In2IBr in C2/m, 2 + 2 superlattice / GGA-PBEsol / hole effective mass mh* harmonically averaged over directions: 0.234 mₑ / polycrystalline shear modulus in the Voigt-Reuss-Hill approximation: 9.89 GPa / polycrystalline Young's modulus (Hill): 25.65 GPa / ν (Hill average): 0.298 / polycrystalline longitudinal sound velocity: 2.482 km/s / S-wave velocity of the polycrystalline material: 1.332 km/s
orthorhombic BrLaTe in Pnma / GGA-PBE / hole effective mass mh* harmonically averaged over directions: 0.505 mₑ
SbSI in Pnma / PBE+D3(BJ) (remark: doubtful) / hole effective mass mh* harmonically averaged over directions: 0.587 mₑ
orthorhombic BaO4Sr in Pmmn, 2:2 superlattice / r²SCAN (remark: doubtful) / hole effective mass mh* harmonically averaged over directions: 3.007 mₑ